First-principles data

compound, symmetry, case, functional, calculated E_g [eV]
magnesium cadmium zinc sulfide MgCdZn2S4, P-42m, -1% biaxial strain in the (001) plane, hybrid DFT (HSE06), 3.1
Li3RhO4, Cmmm, +2% biaxial strain in the (010) plane, revPBE0, 3.0